First-principles data

compound & space group & system & functional & remark & result \\
\hline
adsorbed Pd 4-mer on O-modified W(110) (2×1 adlayer, θ = 1/2, threefold-coordinated sites) & - & most stable configuration found, no reaction with the surface & GGA-PBEsol & the same calculation in r2SCAN+rVV10 missed its lab check; a larger cell may hold a lower, longer shape; rests on an intact structure that is metastable against reacting with the surface & energy released per atom when isolated adatoms aggregate into the cluster (positive if exothermic) -0.25 eV; E_(N−1) + E$_{1}$ − E$_{N}$ (adsorbed clusters and isolated adatom) -1.45 eV; E$_{form}$ per atom (vs. bulk metal) 0.50 eV; cohesive energy per atom of the adsorbed cluster, including its bonding to the surface, vs. free atoms (positive = bound) 3.95 eV; energy to split into supported clusters of 2 and 2 atoms -1.33 eV \\
a-In-Ga-Zn-O (In:Ga:Zn = 1:3:6) containing an F_i defect & - & averaged over sites & HISS & a learned potential made the glass; not checked against measurements; a lower hop is often missed; one hop doesn't show how mobile it is & minimum F jump barrier, charge state -1 0.90 eV \\
reaction Al(C$_{2}$H$_{5}$)$_{3}$* + NiCl$_{2}$* → Al(C$_{2}$H$_{5}$)$_{3}$Cl* + NiCl* on the Al-terminated NiAl(100) surface & - & - & RPBE//rev-vdW-DF2 & close to its periodic image, so may depend on the cell's size; the barrier may be far too high, as the path may not begin at the reactant's lowest pose; only an estimate, as no saddle converged & activation energy E$_{a}$ (reference: reactants adsorbed separately) 0.64 eV \\
C atom adsorbed on Rh(211) at a C precoverage of 5.6 nm⁻² & - & supercell area of 1.07 nm² & optB88-vdW//rev-vdW-DF2 & the same calculation in rev-vdW-DF2 missed its lab check on clean surfaces; the layer has a lower arrangement that the search missed & formation energy referenced to gas-phase CH$_{4}$ and H$_{2}$ 1.75 eV; adsorption energy penalty vs. the clean surface (positive = weaker binding) 0.68 eV \\
the aqueous cleavage of the Si-C bond of Si(OH)F2-CH3 (a cluster model of a low-k organosilicate) by H3PO4 & - & 3 further explicit waters, etchant at 1 mol/L, associative path & ωB97M-V/SMD//B3LYP-D4 & this method missed its lab check & free energy of the pre-reaction complex with respect to the isolated reactants at 25 °C 21.4 kJ/mol; ΔG of TS1 for Si-O bond formation at 25 °C with respect to the separate reactants 44.8 kJ/mol; G(adduct intermediate) − G(separated reactants) at 25 °C 40.7 kJ/mol; free energy of the second transition state (Si–C bond breaking, 2 hydrogen transfers) with respect to the isolated reactants at 25 °C 166.0 kJ/mol; Gibbs energy ΔG of the post-reactive complex relative to the reactants at infinite separation (25 °C) -48.0 kJ/mol \\
Ga-Zn-O in the amorphous phase (Ga:Zn at. ratio 1:2) & - & O atom (neighbours Ga at 1.92 Å (which has 5 O), Zn at 1.93 Å (4 O), Zn at 1.94 Å (4 O)), non-defective cell, melt-quench realization 2, spectrum broadened by 1 eV, photon energies calibrated using the experimental ZnO peak & r2SCAN with half a core hole & such values missed their lab check; a learned potential made the glass & X-ray absorption onset E$_{onset}$ at the O K edge (0.25 Mb criterion) 531.66 eV; center of mass of the O K-edge XAS spectrum between 528 and 548 eV 538.94 eV; O K-edge XAS peak position (1st of 3 peaks) 534.0 eV; O K-edge NEXAFS peak energy (2nd peak out of 3) 537.5 eV; O K-edge absorption peak energy (3rd of 3 peaks) 545.6 eV \\
amorphous Si$_{28}$B$_{6}$P$_{4}$O$_{75}$ (BPSG, 3 B : 2 P : 14 Si) & - & reaction Si-O + HBr → Si-Br + H-O of one molecule with one Si-O bond, one bond chosen as representative, 1.63 Å long, coordination 4 O at the attacked Si and 2 Si at the leaving O, angle at that O 141° & r2SCAN on r2SCAN+rVV10 geometries & not checked against measurements; the glass is a bond-switching model & energy of the pre-reaction complex relative to the gas-phase molecule and the bare glass 0.25 eV \\
wurtzite AlN & #186 & hafnium-yttrium pair (HfAl–YAl), charge q = -1, electron spin 1, symmetry ≈ Cs & HSE & - & net spin magnetization summed over all Al sites 0.44 electrons; net spin magnetization summed over all Hf sites 0.66 electrons; net spin magnetization summed over all N sites 0.54 electrons; net spin magnetization summed over all Y sites 0.36 electrons \\
Ta-terminated (0001) face of θ-TaN & - & ordered monolayer of the carboxylic acid C13H26O2 (R-COOH → RCOO* + ½ H2, R = dodecyl), areal density 4.48 nm⁻², 1-molecule supercell & rev-vdW-DF2 & this kind of calculation missed its lab check; such changes were mostly too negative; a carboxylate has bent over, and binds through its carbon too & ΔΦ -2.36 eV \\
fluorinated α-Al2O3(0001), with 10.2 F per nm² & - & ligand transfer F* + In(CH3)3 → CH3* + InF(CH3)2, which hands CH3 to a top Al atom (originally bonded to 2 O and 2 F), 1.37 nm² cell & r2SCAN+rVV10 & the starting site has a lower form & ΔZPE of adsorption before reaction 0.09 eV; ΔZPE of reaction (separated reactants → separated products) 0.01 eV \\
N_O near the a-Al$_{2}$O$_{3}$/a-In$_{3}$GaZn$_{2}$O$_{8}$ interface & - & 5.3 Å into the amorphous Al2O3 from interface 1, at a site bonded to 4 Al, Fermi level at the VBM of amorphous In3GaZn2O8, against N2 molecules and O2 molecules & r²SCAN & one site in one model; not checked against measurements & formation energy of the defect with charge q = +1 4.68 eV; formation energy of the defect with charge q = 0 5.11 eV; formation energy of the defect with charge q = -1 6.31 eV \\
bare Cu(100) & - & band of the symmetric N-C stretch of CH3 bonded to N (one mode per cell) at the reacting site after the step SiMe3(NMe2) → SiMe3* + NMe2*, 1.0 nm² cell & r2SCAN+rVV10 & not checked against measurements; the product may have lower forms & out-of-plane IR intensity per cell 12 km/mol \\
ordered Ga$_{0.5}$Al$_{0.5}$Sb & #115 & substitutional iridium impurity at the aluminum site (IrAl), chemically ordered alloy, growth conditions giving the lowest formation energy, Δμ(Ir) = -1.59 eV, Δμ(Al) = -0.48 eV with respect to elemental Ir and Al & r2SCAN+rVV10 with HSE06 band edges & not checked against measurements & E$_{f}$(q = -1, E$_{F}$ = E$_{VBM}$) 4.13 eV; E$_{f}$(q = -2, E$_{F}$ = E$_{VBM}$) 5.25 eV; E$_{f}$(q = -3, E$_{F}$ = E$_{VBM}$) 6.90 eV \\
single Mo atom adsorbed on the Au(111) surface at a biaxial tensile strain of 3% & - & - & transition-state theory on r2SCAN+rVV10 & not checked against measurements; the adatom is metastable, as it's lower once it enters or rearranges the surface; a lower route may have been missed; functionals disagree on its spin; the prefactor is assumed, and may be tenfold off & exchange rate per path with a surface atom at 25 °C 9.8e+06 s⁻¹; exchange rate per path with a surface atom at 100 °C 1.2e+08 s⁻¹; exchange rate per path with a surface atom at 250 °C 2e+09 s⁻¹; exchange rate per path with a surface atom at 400 °C 9.7e+09 s⁻¹ \\
near-interface Si vacancy in SiO$_{2}$/Si(111) & - & d = 1.5 Å into Si from interface 2, 4 bonded Si neighbours & HISS & one site in one model; one charge is only metastable; a nearby site is lower; a lower state of another sort isn't counted; includes a wider rearrangement of the stack; the carrier is trapped on other atoms nearby; the same calculation in HSE06 missed its lab check & ε(-1/-2) − E$_{VBM}$, Si 2.09 eV \\
SiO$_{2}$ & #136 & rutile-type, pulled along [100] with all other stress components at zero & r²SCAN & past the first instability in r2SCAN & frequency of the softest non-translational phonon mode in a small supercell under 12.5% tensile strain (negative values denote imaginary modes) -4.61 THz; frequency of the softest non-translational phonon mode in a small supercell under 15% tensile strain (negative values denote imaginary modes) -6.96 THz; frequency of the softest non-translational phonon mode in a small supercell under 17.5% tensile strain (negative values denote imaginary modes) -8.30 THz \\
Zn vacancy near the interface of amorphous Al2O3 on ZnO(11-20) & - & 2.3 Å from interface 1 on the ZnO side & HSE & one site in one model; shallow levels aren't counted; the defect moves or rebonds away from this site & equilibrium charge state with E$_{F}$ = E$_{VBM}$ of ZnO 2 e; equilibrium charge state with E$_{F}$ at the conduction band edge of ZnO -2 e \\
hydroxylated m-HfO$_{2}$($\bar{1}$11) with terminal and bridging OH coverages of 2.3 and 2.3 nm⁻² & - & C atom (bonded to 4 C; one of 2 alike) of intact adsorbed 2,2,6,6-tetramethyl-3,5-heptanedione (enol), at a coverage of 0.57/nm² & HSE06 ΔSCF on r2SCAN+rVV10 geometries & its lab check passed, but had no case like this; at best metastable, as a reacted form is lower & C 1s core ionization energy (relative to the vacuum level of the surface with no adsorbate, calibrated using one experimental peak) 290.96 eV \\
Ti substituting for W at the coincidence interface of tetragonal WSi2(110) with Ti-terminated TiN(111) & - & one solute atom per 0.71 nm², matched at 4:9 surface cells, rotated by 0.2°, TiN strained by 1.2% and 0.4% & r²SCAN & not checked against measurements; an idealized interface, with no sites tried inside the TiN; the conductor would break within itself first & surface segregation energy from a substitutional site in bulk WSi$_{2}$ to the TiN fracture surface (negative if favorable) 1.98 eV \\
the aqueous conversion of [Zn(C3H4N2)2(OH)(H2O)2]⁺ (trigonal bipyramidal, singlet, ligand bound by 2 ring N, protonated at ring N ×2) to [Zn(C3H3N2)(C3H4N2)(H2O)3]⁺ (trigonal bipyramidal, singlet, ligand bound by 2 ring N, protonated at ring N) & - & balanced by liquid water; ligand, in any protonation state: pyrazole & PBE0-D3(BJ)/SMD//B3LYP-D4 with no outer waters & not checked against measurements & standard Gibbs energy difference (products − reactants) at 25 °C -0.8 kJ/mol \\
first transition state in the aqueous cleavage of the Si-B bond of SiH2(OH)-BH3⁻ (a cluster model of boron-doped silicon) by HF with H3O⁺ & - & 3 further explicit waters, etchant at 1 mol/L, its parts already together, direct path with no adduct; at this point: H transfer & ωB97M-V/SMD//B3LYP-D4 & - & bond order (Wiberg) of the Si–B linkage to the departing fragment 0.97; partial charge on the central Si from IAO population analysis 0.98 e; IAO charge on the leaving B -0.59 e \\
β-Si$_{3}$N$_{4}$(0001) (NH$_{2}$: 6.0 nm⁻², NH: 6.0 nm⁻²) & - & band of the bend of NH bonded to two Si (the higher in wavenumber of 2 such; one mode per cell) at the reacting site after the step Ru(dmbd)(CO)3 → Ru(dmbd)(CO)2* + CO (dmbd = 2,3-dimethylbutadiene), 1.5 nm² surface cell & rev-vdW-DF2 & not checked against measurements; the product may have lower forms & out-of-plane IR intensity per cell 10 km/mol \\
the reaction Ru(CH3CH(CH2)CH3)Cl3* → Ru(CH3C(CH2)CH3)Cl3* + H* on Al/Ru-terminated RuAl(110) & - & - & harmonic transition-state theory on r2SCAN+rVV10//rev-vdW-DF2 & the same calculation in rev-vdW-DF2 missed its lab check on barriers; close to its periodic image, so may depend on the cell's size; the slab's lower magnetic state isn't used & log10 k$_{f}$(200 °C) in s⁻¹ 7.8; log10 k$_{f}$(300 °C) in s⁻¹ 8.7; log10 k$_{f}$(400 °C) in s⁻¹ 9.3; log10(k$_{rev}$/s⁻¹) at 300 °C, per site at unit coverages 5.6 \\
the aqueous cleavage of the Si-Si bond of SiH(SiH3)2-SiH3 (a cluster model of silicon) by OH⁻ & - & no further explicit waters, etchant at 1 mol/L, associative path & ωB97M-V/C-PCM//B3LYP-D4 & this method missed its lab check; with so few waters the separated reactants lie too high, so the etchant seems too reactive & free energy of the pre-reaction complex with respect to the isolated reactants at 25 °C 21.2 kJ/mol; ΔG of TS1 for Si-O bond formation at 25 °C with respect to the separate reactants 20.6 kJ/mol; relative Gibbs energy of intermediate 1 (adduct, 25 °C, separated reactants = 0) -53.4 kJ/mol; G$_{rel}$ of the second TS (Si–Si bond rupture, 25 °C, zero at the isolated reactants) -28.5 kJ/mol; G(INT2) − G(separated reactants) at 25 °C (bond broken, new group on the center) -45.6 kJ/mol; free energy of the H-transfer transition state TS3 relative to the isolated reactants at 25 °C -33.6 kJ/mol \\
gas-phase abstraction Rh(MeCp)(chd) + CH3 → Rh(cyclo[CH2CHCHCHCHCH])(MeCp) + CH4 & - & chd: 1,3-cyclohexadiene & PBE0-D3(BJ)//ωB97X-D3(BJ) & the same calculation in ωB97M-V missed its lab check on transition metals' reaction enthalpies & reaction enthalpy ΔH$_{r}$ (298 K) -90.8 kJ/mol \\
Si & #227 & substitutional Ir on the Si site at the interstitial-type Frank partial dislocation, Burgers vector 1/3⟨111⟩, line along ⟨110⟩, fault plane (111), core structure: 5/7 ring, with every atom fourfold, one defect per 15.4 Å of line & dielectric-dependent r2SCAN hybrid on r2SCAN geometries & the same calculation in r2SCAN missed its lab check & defect–dislocation interaction energy at E$_{F}$ = E$_{g}$/2 above the VBM, attraction counted as positive, charge -1 at the core and +1 in bulk 1.14 eV \\
zircon (ZrSiO$_{4}$) & - & substitutional phosphorus impurity at the silicon site (PSi), charge 0, spin 1/2, about Cs symmetry, nucleus: O with 1 P at 1.55 Å and 2 Zr at 2.24 to 2.35 Å, 4.35 Å from the atom with the most spin, mean of 2 alike & r2SCAN on HSE06 geometries & this charge is never the stable one; in a test radical the isotropic part was over 25% off the all-electron value & ¹⁷O A$_{iso}$ -5.63 MHz; anisotropic part b of the ¹⁷O hyperfine interaction (A∥ = a$_{iso}$ + 2b) -0.13 MHz \\
ScAl & #221 & cobalt diffusion by exchange with a vacancy, Al-site substitutional–vacancy pair, vacancy also on the Al site & optB86b-vdW on r2SCAN geometries & not checked against measurements; the whole cell distorts, so it may depend on the cell's size; an upper bound; activation energies built on it missed their lab check & barrier to long-range 3D migration 2.43 eV; maximum saddle-point energy of the dopant-moving jumps, with the lowest dopant–vacancy pair as zero 2.16 eV \\
fifth transition state in the aqueous cleavage of the Si-N bond of Si(NH2)2F-N(SiH3)2 (a cluster model of silicon nitride) by H3PO4 with H3O⁺ & - & 3 further explicit waters, etchant at 1 mol/L, its parts already together, associative path; at this point: 2 H transfers & ωB97M-V/SMD//B3LYP-D4 & - & bond order (Wiberg) of the Si–N linkage to the departing fragment 0.59; partial charge on the central Si from IAO population analysis 1.78 e; IAO charge on the leaving N -1.28 e \\
wet-etch step in which HF in water breaks the Ga-N bond of the GaN cluster model Ga(NH$_{2}$)$_{2}$(NH$_{3}$)-NHGa(NH$_{2}$)$_{2}$(NH$_{3}$) & - & 3 additional explicit H₂O, etchant at 1 mol L⁻¹, path starting with binding of the new group at the metal center & ωB97M-V/SMD//B3LYP-D4 & this method missed its lab check; includes the metal's uptake of water; the metal may hold too few waters; forms with a further bridge, which can be much lower, were left out & E$_{elec}$(RC) rel. to isolated reactants -262.5 kJ/mol; electronic energy of the first transition state (Ga-F bond formation) relative to the separated reactants -221.3 kJ/mol; electronic energy of the intermediate (bond intact, new non-water ligand on the metal) relative to separated reactants -231.9 kJ/mol; electronic energy ΔE of the second TS (rupture of the Ga–N bond) measured from the separated reactants -191.9 kJ/mol; E$_{elec}$(PC) rel. to isolated reactants -242.2 kJ/mol \\
Si0.5Ge0.5(100), with OH on each dimer's Si and H on its Ge, on alternate sides of the row & - & band of the torsion of CH3 bonded to N (mixed with the skeletal bend at Hf bonded to three N and O; 2 modes per cell) at the reacting site after the step O-H* + Hf(NMe2)4 → O-Hf(NMe2)3* + HNMe2, 1.2 nm² cell & rev-vdW-DF2 & one random arrangement of the alloy; the product may have lower forms & intensity-weighted harmonic frequency ΣI_iω_i/ΣI_i 293 1/cm \\
the aqueous equilibrium [La(C6H6O7)(H2O)7]⁺ ⇌ [La(C6H5O7)(H2O)6] + H2O + H⁺ & - & ligand, in any protonation state: citrate & ωB97M-V/SMD//B3LYP-D4 with no outer waters and a literature proton hydration energy & this method missed its lab check; the method's mean absolute error on like measurements is 4.1 log units & −log₁₀ K$_{a}$ (T = 25 °C) 0.5; standard Gibbs free energy of reaction at 25 °C 2.7 kJ/mol \\